Simulation summary

Task: estimate the PET-OMat-S (machine-learned potential) result for IrCd₂Sn₂ (Aea2) ((1+1) SL).
Answer: volume per atom 24.1 Å^3/atom

Task: estimate the r2SCAN result for W₂Pt₂AlCu (P4mm) ((1+1) SL).
Answer: volume per atom 14.6 Å^3/atom

Q: What does PBEsol give for MoWBC2 (Imm2) (3 + 3 superlattice)?
A: The volume per atom is 9.2 Å^3/atom.

Q: What does r2SCAN give for Bi₂VSbO₈ (P2/c) ((2+2) SL)?
A: The volume per atom is 13.3 Å^3/atom.